First-principles data

1. C7H9NO2S [P1], -0.75% isotropic strain within the (100) plane: rVV10 (remark: doubtful: the cell isn't fully relaxed) m_e* 1.85 m_e
2. NaCdF3 [R3c], +2% strain applied along the [11-20] axis: DFT (r2SCAN) cell volume per atom 14.3 Å3/atom
3. K2WCl4I2 [I4/mmm]: vdW-DF3-opt2 cell volume per atom 29.8 Å3/atom
4. PbMn2F6 [P-31m]: DSH calculated band gap E_g 7.19 eV
5. Sc4Ni3In [R-3m]: AM05 (remark: doubtful: it includes the strain energy of another functional's geometry) formation energy per atom -0.43 eV/atom
6. Na2Ta2Se3S [P3m1], +2% biaxial strain in the (0001) plane: DFT (PBEsol) cell volume per atom 19.7 Å3/atom
7. MgCd5Se3Te3 [Pm]: r2SCAN-L calculated band gap E_g 0.82 eV
8. Pb2CdSnS4 [R-3m]: DFT (r2SCAN) cell volume per atom 24.4 Å3/atom